[r²SCAN] amorphous In-Ga-O with In:Ga = 2:1, Ga atom (bonded to 5 O; 3.14 Å from the defect) at interstitial H (charge -1; as H on metal; nearest metals Ga at 1.7 Å, In at 2.2 Å, In at 2.8 Å, Ga at 2.9 Å and Ga at 3.1 Å) (remark: not checked against measurements; a learned potential made the glass; the structure isn't a minimum in HSE06; usually not the lowest form at this charge; without the cell's charged background, about 0.2 eV higher per unit of positive charge; with the core hole its sign may differ): initial-state contribution to the Ga 1s binding energy shift from the average over Ga atoms in the defect-free film = -0.05 eV, Ga 1s BE shift (initial state only, same atom, defective minus pristine) = 0.15 eV
[r²SCAN] monoclinic (P21/c) HfO2 where Al and Si occupy 12.5% and 6.25% of the cation sites and compensating vacancies occupy 3.12% of the O sites, zero pressure, one Hf26Al4Si2O62 SQS (remark: not checked against measurements): total energy difference with respect to the polar Pca2_1 polymorph = -90.2 meV per formula unit
[r²SCAN] manganese substituted on a Ti site at the CSL interface between C54-type TiSi2(001) and Ta-terminated WC-type TaN(0001), solute coverage of one atom per 1.38 nm², surface unit cells matched 7:19, relative rotation 4.2°, -1.2% and -1.8% strain on TaN, a < b < c setting (remark: this method missed its lab check; an idealized interface, with no sites tried inside the TaN; the host has moments that may be an artifact; the conductor would break within itself first): effect of solute on work of separation, per solute atom, Rice-Wang (positive = cohesion-enhancing, negative = embrittling), TiSi2-side fracture surface carrying the solute = -0.23 eV, ΔW_sep/A, solute on the TiSi2 fracture surface = -0.03 J/m^2
[r2SCAN on HSE06 geometries] zinc-blende GaP, P-site N complexed with interstitial H (N(P)–H(i)), charge 0, spin 1/2, about C3v symmetry, nucleus: Ga with 1 H at 2.12 Å and 3 P at 2.33 Å, with the most spin (remark: the isotropic part lacks core polarization; in a test radical the isotropic part was over 25% off the all-electron value): A_iso(⁶⁹Ga) = 1062 MHz, axial hyperfine coupling constant b of ⁶⁹Ga (with A∥ = a + 2b) = 110 MHz
[DD-r2SCAN] α-Al2O3, O-site As (As(O)), total spin moment of 1 μB in the +2 charge state and 0 μB in the +1 charge state (remark: one charge is never the lowest (negative U); from an extrapolated curve; such barriers missed their lab check, and real ones can be far lower): classical barrier for hole capture at charge state +1 (configuration-coordinate diagram) = 1.73 eV
[r2SCAN+rVV10//rev-vdW-DF2] the reaction cyclo[CH2CH2CHCHCH2CHCHCH]* + O* → cyclo[CCHCH2CH2CHCHCH2CH]* + OH* on Pt(111) (remark: the same calculation in rev-vdW-DF2 missed its lab check): activation energy relative to the separately adsorbed reactants = 1.68 eV
[r2SCAN+rVV10] clean W(110) surface, band of the antisymmetric deformation of CH3 bonded to C (4 modes per cell) at the reacting site after the step Ru(dmbd)(CO)3 → Ru(dmbd)(CO)2* + CO* (dmbd = 2,3-dimethylbutadiene), simulation cell of 1.1 nm² (remark: such values missed their lab check in r2SCAN+rVV10; the product may have lower forms): intensity-weighted harmonic frequency ΣI_iω_i/ΣI_i = 1476 1/cm, harmonic frequency ω of the deuterated analog (D for H) = 1056 1/cm
[HSE06] an O vacancy with added 2 H near the interface of Al2O3 on Ga-terminated GaAs(001), 0.1 Å into the amorphous Al2O3 from interface 1, the upper cation-terminated (001) face of GaAs against Al2O3 (remark: one site in one model): net spin magnetic moment in charge state -2 = 0.00 Bohr magnetons
[rev-vdW-DF2] Ru(0001), with a quarter layer of O in hcp hollows (2×2), band of the symmetric C-H stretch of CH3 bonded to O (one mode per cell) at the reacting site after the step MeOH → OMe* + H* (MeOH dissociates at a bond to H), 1.0 nm² cell (remark: such values missed their lab check in r2SCAN+rVV10; the product may have lower forms): harmonic vibrational frequency = 2928 1/cm
[RPBE//rev-vdW-DF2] atomic H adsorbed on Si-terminated CoSi2(111) precovered with 3.4 acac per nm², 1.49 nm² cell, acac: acetylacetonate (remark: the same calculation in rev-vdW-DF2 missed its lab check on clean surfaces; the surface itself rearranges; the layer rearranges into a lower form than its reference): reaction energy of formation from gaseous H2 = -0.08 eV
[HSE06] monoclinic (P21/c) HfO2 with Y on 12.5% of the cation sites and W on 6.25% of the cation sites, stress-free, one quasi-random Hf26Y4W2O64 cell (remark: not checked against measurements): one third of the trace of the optical dielectric tensor = 4.31
[harmonic transition-state theory on optB88-vdW//rev-vdW-DF2] elementary step BH2N(C(CH3)(NCH3))(CH3)* → BH2* + Me-amd* on the (111) surface of copper, Me-amd: N,N'-dimethylacetamidinate (remark: the same calculation in rev-vdW-DF2 missed its lab check on barriers; a lower, chelated state may have been missed): log10(kf/s⁻¹) at 200 °C = 2.3, log10(kf/s⁻¹) at 300 °C = 4.3, log10(kf/s⁻¹) at 400 °C = 5.7